DFT results

Compound	Symmetry	Case	Method	Remark	Result
(0001) face of wurtzite-structure ZnO after hydroxylation, carrying 5.6 OH bridges per nm²	-	surface Zn atom (bonded to 3 O, and to O of the adsorbate; 1.2 Å below the adsorbate-free surface's top heavy atom) beside the adsorbed product of the step O-ZnEt* + H2O → O-Zn(OH)* + C2H6 (earlier: ZnEt2 binds at O-H and loses Et as C2H6), at a coverage of 0.92/nm²	r2SCAN on r2SCAN+rVV10 geometries	the slab has an unscreened polarization field; the product may have lower forms	Bader charge on Zn in the ground state 1.32 e; Bader atomic charge q(Zn) in the core-hole final state, hole charge counted 1.90 e
elementary step C2H5* → C2H4* + H* at the Al/Ni-terminated (110) surface of NiAl	-	-	rev-vdW-DF2	this method missed its lab check	reaction barrier measured from the adsorbed reactant 0.78 eV
atomic O on the Nb(110) surface	-	1.6 O atoms/nm², most stable site	rev-vdW-DF2	-	lowest of the three vibrational frequencies of O (host atoms fixed) 275 cm^-1; middle of three vibrational eigenfrequencies with only the O atom free to move 380 cm^-1; frozen-host frequency of the hardest of the three vibrational modes of the oxygen atom 457 cm^-1
gas-phase dissociative ionization e⁻ + Mo(NtBu)F2 → Mo(NtBu)F + F⁺ + 2 e⁻	-	-	B2GP-PLYP-D3(BJ)//ωB97X-D3(BJ)	not checked against measurements	thermodynamic threshold (T = 0 K) 22.69 eV
CH3CH(CH2)CH3 transfer from adsorbed Ti(CH3CH(CH2)CH3)(CH3)Cl2 to the Al-terminated Al3Ti(110) surface to leave adsorbed Ti(CH3)Cl2	-	-	harmonic transition-state theory on r2SCAN+rVV10//rev-vdW-DF2	the same calculation in rev-vdW-DF2 missed its lab check on barriers; may include the slab's own magnetism	log10 of the site-normalized backward rate constant in s⁻¹ at unit coverages, 300 °C 9.8
amorphous Al2O3 with 7.2 OH per nm²	-	reaction [C6H6N]* + GaMe3 → Me* + [C6H6N]GaMe2 (GaMe3 = trimethylgallium) at a full inhibitor layer of aniline (bound by aniline + OH* → C6H6N* + H2O; 4.5 per nm²), 1.11 nm² cell	HSE06-D3(BJ)//r2SCAN+rVV10	not checked against measurements; from a constrained structure, not a true saddle; one patch of a glass that a learned potential made; the slab has a lower form	energy of the transition state with respect to the separated reactants 2.22 eV; ΔE‡ (from the adsorbed state) 2.66 eV
gaseous Fe(allyl)2⁻	-	quartet, anion of: bis(allyl)iron	r2SCAN-D4//ωB97X-D3(BJ)	a ground state's spin is unsure	relative electronic energy of the doublet state (quartet = 0) -0.16 eV
elementary step SiH2N(CH3)2* → SiHN(CH3)2* + H* at the Co/Si-terminated (100) surface of CoSi	-	-	harmonic transition-state theory on r2SCAN+rVV10//rev-vdW-DF2	the same calculation in rev-vdW-DF2 missed its lab check on barriers; the slab's lower magnetic state isn't used	log10(k_f/s⁻¹) at 200 °C 8.4; log10(k_f/s⁻¹) at 300 °C 9.3; log10(k_f/s⁻¹) at 400 °C 10.0; log10 of the site-normalized backward rate constant in s⁻¹ at unit coverages, 300 °C 12.0
4H-SiC	P63mc	interstitial B, net spin 1 μB at charge +2 and 0 μB at charge +1	DD-r2SCAN	such values missed their lab check	energy released on relaxing charge state +2 from the equilibrium geometry of charge state +1 to its own 0.64 eV; Huang–Rhys factor for lattice relaxation after the charge-state change +1 → +2, evaluated in charge state +2 9.7; effective mode energy in charge state +2, one-dimensional +2/+1 configuration coordinate 62 meV; energy released on relaxing charge state +1 from the equilibrium geometry of charge state +2 to its own 0.52 eV; Huang–Rhys factor for lattice relaxation after the charge-state change +2 → +1, evaluated in charge state +1 7.1; effective mode energy in charge state +1, one-dimensional +2/+1 configuration coordinate 67 meV
an isolated pair of neutral Cd and Hf atoms	-	lowest electronic state found, relative to the separate atoms	scalar-relativistic MP2	not checked against measurements; lacks spin-orbit coupling, which matters here	interaction energy at a separation of 1.8 Å 9.909 eV; interaction energy at a separation of 2 Å 4.559 eV; interaction energy at a separation of 2.2 Å 2.190 eV; interaction energy at a separation of 2.4 Å 0.660 eV; interaction energy at a separation of 2.6 Å 0.129 eV; interaction energy at a separation of 2.8 Å -0.072 eV
bare Ru(0001) surface	-	reaction Ta(NMe2)5 → C10H29N5Ta* + H* (by C-H scission; Ta(NMe2)5 = pentakis(dimethylamido)tantalum) at a full inhibitor layer of bis(dimethylamino)dimethylsilane (bound by SiMe2(NMe2)2 → SiC6H17N2* + ½ H2; 1.9 per nm²), less one molecule per cell,, A = 1.57 nm² per cell	rev-vdW-DF2//r2SCAN+rVV10	not checked against measurements	energy of the transition state with respect to the separated reactants -0.50 eV; ΔE‡ (from the adsorbed state) 0.54 eV; TS energy on the inhibited surface relative to that on the uninhibited surface, each at its best site 0.96 eV; reaction energy with the products still adsorbed, referenced to the separated reactants -1.05 eV
cubic boron monoarsenide	F-43m	Zr-on-B substitution (ZrB), defect charge +1, Zr relaxes away from the ideal site	DFT-r2SCAN	-	d(Zr–As) for the 3 closest As neighboring Zr or its starting site 2.43 Å; Zr–As stretching force constant for the 3 nearest As atoms among the neighbors of Zr and of its initial site 15.6 eV/Å²; d(Zr–B) for the 3 closest B neighboring Zr or its starting site 2.68 Å; Zr–B stretching force constant for the 3 nearest B atoms among the neighbors of Zr and of its initial site 1.7 eV/Å²; Zr–As distance (4th nearest As among the neighbors of Zr and of its original site) 2.88 Å; radial force constant for the 4th shortest Zr–As contact (counting As atoms neighbouring Zr or its unrelaxed site) 2.9 eV/Å²
ZrF4 (β polymorph), (100) surface	-	reaction Zr(NMe2)* + F* + Ga(NMe2)3(g) → Zr(NMe2)2* + GaF(NMe2)2(g) at a top Zr atom (originally bonded to 6 F), surface area of 1.54 nm² per cell	HSE06-D3(BJ)//r2SCAN+rVV10	not checked against measurements; a state may be metastable	ΔE of ligand uptake 0.40 eV
bare Mo(110) vs. hydroxylated m-ZrO2(-111), σ(μ-OH) = 4.5 nm⁻²	-	initial uptake of MoCl5 after the inhibitor pyridine (100 Pa; a full layer wherever it stays), P_prec = 10 Pa	transition-state theory on rev-vdW-DF2//r2SCAN+rVV10 (no better than guessing on published processes)	this method missed its lab check on sticking probabilities; first steps on ideal surfaces, not a film's selectivity; this approach missed its lab check on selectivity; uptake on Mo(110) may be too high; uptake on ZrO2 may be too high	log10 of the uptake rate ratio of Mo(110) to ZrO2 at 250 °C 0.0
bare Cu(111) surface	-	reaction Mo(MeCp)(CO)2(NO) → Mo(MeCp)(CO)2* + NO* (Mo(MeCp)(CO)2(NO) = dicarbonyl(methylcyclopentadienyl)(nitrosyl)molybdenum), A = 0.88 nm² per cell	RPBE//r2SCAN+rVV10	not checked against measurements; a structure isn't fully relaxed	reaction energy with the products still adsorbed, referenced to the separated reactants 1.39 eV
the 180° domain wall on (010) in polar orthorhombic (Pca21) HfO2	-	with the tetragonal pattern reversed and the polar layers in register, which is locally Pbca, strained across the polar axis by 0% along a and -3% along b	HSE06 on r2SCAN+rVV10 geometries	not checked against measurements	γ_DW -54.3 mJ/m²; domain-wall migration barrier for a one-step move of the whole wall, oxygen crossing the cation plane 222.7 mJ/m²